Simulation summary

compound  symmetry  system  theory  remark  result
the reaction OH* → H* + O* on Al/Rh-terminated RhAl(110) precovered with 8.9 O per nm²  -  1.01 nm² cell  rev-vdW-DF2  this method missed its lab check on clean surfaces' barriers; the barrier may be too high, as the path starts above the reactants' lowest state; the surface itself rearranges; the layer rearranges into a higher form than its reference, and a lower one may exist; may include a further rebuilding of the surface  difference in gas-referenced transition-state energy between the covered and clean surfaces (covered − clean) 0.45 eV
m-hafnium oxide  -  vacancy–C defect pair (V_{O}–C_{O}), on O bonded to 4 Hf at 2.20 Å on average and O bonded to 3 Hf at 2.08 Å on average, magnetization 0 μB per cell at charge +2 and 1 μB per cell at charge +1, not the lowest-energy form at charge +1  r2SCAN  it has rearranged away from the named sites; one charge is never the lowest (negative U); such values missed their lab check  structural relaxation energy of the q = +2 state from the atomic positions of the q = +1 state 1.32 eV
a-SiO₂ slab with a trimethylsilyloxy surface density of 2.1/nm² and a surface OH density of 2.1/nm²  -  etch step (*O)3Si(OH) + HF(g) + HF(g) → (*O)2SiF(OH) + *OH + HF(g) (HF breaking the Si-O back bond, with a second HF as the proton's relay), initial d(Si-O) = 1.60, 1.61, 1.62, 1.65 Å at the reacting Si, 1.60 Å bond broken, cell area 1.45 nm²  HSE06-D3(BJ)//r2SCAN+rVV10 with a ωB97M-V cluster correction  not checked against measurements; a better way to the gas may need less; one patch of a glass that a learned potential made; one site of one small amorphous model  desorption energy of the gas-phase product 0.39 eV
cubic cadmium telluride  -  Cd-site Pb (Pb_{Cd}), N↑ − N↓ equivalent to 1 μB at q = +1 and 0 μB at q = 0  HISS  such values missed their lab check  photoluminescence linewidth at 0 K for recombination of a conduction-band electron with the defect in charge state +1 0.15 eV; PL band width W(0 K) for hole capture by the 0 state 0.13 eV
pristine GaAs(110)  -  C atom (bonded to 3 H and Ga; C-Ga 2.01 Å; one of 2 alike) of intact adsorbed GaMe3, surface coverage 0.74 nm⁻²  r2SCAN ΔSCF on r2SCAN+rVV10 geometries  its lab check passed, but had no case like this; at best metastable, as a reacted form is lower  E_B(C 1s) (adsorbate-free surface E_vac = 0, calibrated to one experimental line) 288.13 eV
clean wurtzite ZnO(101̄0)  -  F atom (bonded to 2 Zn of the surface) of reacted NF3 (split into FN (on O) and 2 × F (on Zn)), surface coverage 0.75 nm⁻²  PBEsol ΔSCF on r2SCAN+rVV10 geometries  not checked against measurements; other products may be lower  chemical shift ΔE_b of the fluorine 1s binding energy relative to fluorine bonded to nitrogen in NF₃ vapour -5.82 eV
4H-silicon carbide  -  O–Be defect pair (Oᵢ–Be_{Si}), 4H polytype, charge -2, on the Si site with 4 C at 1.89 to 1.90 Å, atom: C with 1 O at 1.43 Å and 3 Si at 1.82 to 1.86 Å, 1.4 Å from the defect  PBEsol ΔSCF on r2SCAN geometries  such values missed their lab check  ΔE_B(C 1s) relative to the same site in the perfect lattice -0.31 eV; C 1s core-level binding energy shift relative to the average over C sites in the perfect crystal -0.34 eV
Ag monomer at an A step (square microfacet) on Cu(111)  -  -  transition-state theory on PBEsol with r2SCAN+rVV10's prefactor  the same calculation in r2SCAN+rVV10 missed its lab check on barriers  step-edge diffusion hop rate per path along the lower side of the step at 25 °C 3.4e+08 s⁻¹; step-edge diffusion hop rate per path along the lower side of the step at 100 °C 2e+09 s⁻¹; step-edge diffusion hop rate per path along the lower side of the step at 250 °C 1.5e+10 s⁻¹; step-edge diffusion hop rate per path along the lower side of the step at 400 °C 4.7e+10 s⁻¹
H-terminated Si(111) with 5.2 H per nm² replaced by Cl  -  one impact of a neutral 25 eV Ar atom, along the normal, straight-in line passing 1.16 Å from Cl (z = +2.0 Å) and 1.16 Å from Si (z = −0.1 Å), z from the top, slab at 0 K  RPBE molecular dynamics  not checked against measurements; one trajectory, not a mean  N_broken, slab bonds still broken between remaining atoms after relaxing 1; new-bond count of the slab between retained atoms, after relaxing 1
adsorbate-free hexagonal La₂O₃(0001)  -  N atom (bonded to 2 H and C, and to La of the surface; donating 2 H bonds to O) of intact adsorbed aniline, surface coverage 0.83 nm⁻²  r2SCAN ΔSCF on r2SCAN+rVV10 geometries  its lab check passed, but had no case like this; a little less sure, as it converged slowly  E_B(N 1s) (adsorbate-free surface E_vac = 0, calibrated to one experimental line) 404.10 eV
PtAl  P213  free-standing 1.22 nm thick (100) film, 10 atomic layers, both faces Al/Pt-terminated and cut 0.92 Å above the next Al/Pt layer, with 4.2 O atoms/nm² adsorbed in an ordered layer on the top face, 300 K, current along the less conductive in-plane <100> axis  PBEsol + non-self-consistent spin-orbit coupling on rescaled r2SCAN geometries  not checked against measurements  ballistic conductance per unit width at E − E_F = -0.2 eV 4.22 G₀/nm; ballistic conductance per unit width at E − E_F = -0.1 eV 3.93 G₀/nm; ballistic conductance per unit width at E − E_F = +0.1 eV 2.81 G₀/nm; ballistic conductance per unit width at E − E_F = +0.2 eV 2.96 G₀/nm
cubic diamond (carbon)  -  interstitial N atom (Nᵢ), charge -1, C2v symmetry, local vibrational mode: the 2nd highest of 2  r2SCAN  -  harmonic wavenumber shift Δν for ¹⁵N-for-¹⁴N substitution at the defect's nitrogen atom -26.8 cm⁻¹
single-layer WSe₂  -  one impact of a neutral 25 eV Ar atom, normal incidence, impact line 1.12 Å from a top Se atom and 1.16 Å from a W atom 1.7 Å below the top, slab at 0 K, at peak force on the projectile  PBEsol on r2SCAN geometries  not checked against measurements; one trajectory, not a mean  potential energy referenced to the undisturbed surface and a distant projectile 11.43 eV
Te-site-doped ZnTe (F-43m) with 2.8×10²⁰ I atoms per cm³ (1.56% of that sublattice)  -  neutral dopant repeated periodically, cell clamped at the dopant-free r2SCAN+rVV10 lattice, SO coupling ignored  r2SCAN  not checked against measurements  energy of the L-point electron valley measured from the conduction-band edge, without doping 0.355 eV; change from undoped to doped in the band-edge-referenced energy of the L conduction valley 0.005 eV
clean (110) face of InAs  -  reaction SiH4(g) → SiH3* + H* (dissociative adsorption; SiH3 goes to the As atom and H to the In atom) at two bonded surface atoms (bare In and bare As), 1.57 nm² supercell  transition-state theory on HSE06-D3(BJ)//r2SCAN+rVV10  r2SCAN+rVV10 missed its lab check on barriers  log10 of the reaction rate per free site in s⁻¹ from the gas at 1 Torr and 400 °C -3.7; log10 of the reaction rate per free site in s⁻¹ from the gas at 1 Torr and 550 °C -2.5; log10 of the reaction rate per free site in s⁻¹ from the gas at 1 Torr and 700 °C -1.7; log10(k/s⁻¹) from the adsorbed state at 400 °C 2.6; log10(k/s⁻¹) from the adsorbed state at 550 °C 4.2; log10(k/s⁻¹) from the adsorbed state at 700 °C 5.4
I loss from SiH₂I₂* to give SiH₂I* and I* on the Si-terminated (101̄2) facet of TaSi₂ already carrying 9.2 Cl adatoms per nm²  -  supercell area of 1.53 nm²  harmonic transition-state theory on rev-vdW-DF2  this method missed its lab check on clean surfaces' barriers; the surface itself rearranges; the layer rearranges into a lower form than its reference; it may split as it lands; the layer has a lower arrangement that the search missed; the barrier may be too high, as the path starts above the reactants' lowest state; counts from the reactant's rearranged layer; the top may be too high, as its layer is in a higher form than the reactant's; may include a further rebuilding of the surface; the layer is metastable; DFT didn't follow the whole path  log10 of the forward rate coefficient in s⁻¹ at 200 °C -14.5; log10 of the forward rate coefficient in s⁻¹ at 300 °C -10.0; log10 of the forward rate coefficient in s⁻¹ at 400 °C -6.7
alpha-alumina  R3̄c  vacancy–C defect pair (V_{O}–C_{Al}), M_tot = 1 μ_B at q = -2, M_tot = 0 μ_B at q = -3, metastable state at q = -2  HSE06  it has rearranged away from the named sites; the same atoms are lower as another defect; one charge is never the lowest (negative U); such energies were too low in their lab check  classical (Franck-Condon) emission energy for radiative electron capture at charge -2 0.30 eV; Franck-Condon photoionization energy for hole release from charge -2 7.81 eV
the reaction NH2* + O* → NH* + OH* on Al-terminated D023-ZrAl3(110)  -  -  rev-vdW-DF2  not checked against measurements  reaction energy with each species adsorbed separately 0.64 eV
the aqueous cleavage of the Si-Si bond of SiH(SiH3)2-SiH3 (a cluster model of silicon) by OH⁻  -  1 further explicit water, etchant at 1 mol/L, associative path  r2SCAN-D4/SMD//B3LYP-D4  this method missed its lab check; with so few waters the separated reactants lie too high, so the etchant seems too reactive  ΔG of the product complex vs. separated reactants (25 °C) -64.9 kJ mol⁻¹
c-boron arsenide  -  interstitial Au atom (Auᵢ)  r2SCAN  the spin is unsure; a lower state may be missing  N_unpaired (q = +1) 0.0; N_unpaired (q = 0) 1; N_unpaired (q = -1) 0.0; μ_Au in the PAW sphere at defect charge state q = 0 0.06 μB
Rh(CH₂CHCH₂)₃/O₂ thermal ALD process for Rh on Rh(100)  -  doses: 10 Pa for 2 s then 100 Pa for 10 s, with 5 s purges  a mean-field microkinetic model on rev-vdW-DF2 (worse than guessing on published processes)  this model missed its lab check; the precursor already loosens a ligand as it lands; the model has no sink for the precursor's carbon, so any that stays limits growth; no sign that the precursor is stable; saturation is unsure, as dense layers rebuild the surface; the precursor may go on decomposing, so the real window may end far lower; the film may be impure  top of the ALD temperature window over a 50 to 400 °C sweep 400 °C
the product complex of the gas-phase reaction WF6 + Si(OH)(OSiH3)3 → W(OH)F5 + SiF(OSiH3)3  -  singlet; second reactant: a molecular model of a lone silanol; surface modeled: silica  ωB97M-V//ωB97X-D3(BJ)  not checked against measurements  enthalpy relative to the separated reactants at 298 K -66.1 kJ mol⁻¹
Ru  P63/mmc  Pt on Ru's site at the coherent twin boundary on (10-11)  r2SCAN  -  q_Bader(Pt), tighter site in the fault plane -0.58 e; d_NN(Pt), tighter site in the fault plane 2.577 angstrom; Bader charge of Pt far from the fault -0.57 e; nearest-neighbor distance of Pt far from the fault 2.673 angstrom; relaxation volume far from the fault 1.6 Å³
ordered GeSe₀.₇₅S₀.₂₅  P1̄  Ge-site Rh (Rh_{Ge}), ordered alloy, 2i site coordinated by 1 S and 2 Se, mean distance 2.53 Å  r2SCAN+rVV10  -  minimum Rh–Ge interatomic distance in charge state -3 2.36 angstrom; Δr(Rh) from the lattice site, q = -3 0.96 angstrom
thermal ALD of CoAl on Al/Co-terminated CoAl(110) from CoH(PF3)4, then Al(N(CH3)2)3, then H2  -  doses: 10 Pa for 2 s then 100 Pa for 10 s then 100 Pa for 10 s, with 5 s purges  a mean-field microkinetic model on r2SCAN+rVV10//rev-vdW-DF2 (worse than guessing on published processes)  this model missed its lab check; growth from the precursor alone may be false; the slab's lower magnetic state isn't used; no growth of CoAl, with solid AlF3 favoured; that may be false, as this functional puts deposition too far uphill; not yet steady  net areal density of Al atoms added per cycle at 300 °C -0.015 atoms/nm²; net areal density of Al atoms added per cycle at 400 °C 0.00 atoms/nm²
gas-phase ligand-exchange reaction SiF₄ + AlI₃ → SiF₃I + AlFI₂  -  -  ωB97M-V//ωB97X-D3(BJ)  -  Eckart tunnelling factor κ at 100 °C for the highest TS 1; Eckart tunnelling factor κ at 200 °C for the highest TS 1; Eckart tunnelling factor κ at 300 °C for the highest TS 1; Eckart tunnelling factor κ at 400 °C for the highest TS 1
H-covered InN(0001)-2×2 with N adatoms  -  reaction CH3(g) + H* → CH4(g) (abstraction by a radical) at a surface N adatom, 1.30 nm² cell  r2SCAN+rVV10  -  Bader charge of the reacting N atom at the transition state -1.20 e; Bader charge of the reacting H atom at the transition state 0.27 e; Bader charge of the reacting C atom at the transition state -0.12 e
gas-phase protolysis Ti(CH3)2Cp2 + HI → Ti(CH3)2CpI + CpH  -  -  r2SCAN-D4//ωB97X-D3(BJ)  the same calculation in ωB97M-V missed its lab check on activation energies  TS enthalpy at 298 K relative to separated reactants (singlet pathway, step 2 of 2) 106.3 kJ mol⁻¹
a bilayer of GaSe-type Ga2SeTe (Se-Ga-Ga-Te from the bottom) on SnSe2 in AbC AbbA stacking  -  sites lettered from the bottom, anions in capitals, strained to a common lattice  r2SCAN+rVV10  not checked against measurements  calculated VBM–CBM gap 0.27 eV
cubic yttrium oxide  -  Y-site Fe (Fe_{Y}), charge -2, spin 3/2, on the Y site with 6 O at a mean 2.28 Å, about C1 symmetry, nucleus: O with 1 Fe at 2.14 Å and 3 Y at 2.22 to 2.28 Å, 2.14 Å from the atom with the most spin  HSE06  -  p-projected spin magnetization within the atom's PAW sphere 0.011 electrons
overall reaction Mo(PF₃)₆ (g) + 2SiCl₄ (g) + 4H₂ (g) → MoSi₂ (s) + 6PF₃ (g) + 8HCl (g)  -  -  optB88-vdW//rev-vdW-DF2  this method missed its lab check, putting depositions too far uphill  Δ_rG at 200 °C, p_i = 1 bar for every gas 2.31 eV; Δ_rG at 300 °C, p_i = 1 bar for every gas 1.14 eV; Δ_rG at 400 °C, p_i = 1 bar for every gas 0.00 eV
SnF4(001)  -  reaction Sn* + 4 F* + 4 SiBr4(g) → Sn vacancy + SnBr4(g) + 4 SiFBr3(g) at a top Sn atom (originally bonded to 6 F), 1.65 nm² cell  r2SCAN+rVV10  this method missed its lab check on which materials etch  overall reaction energy per atom removed 0.21 eV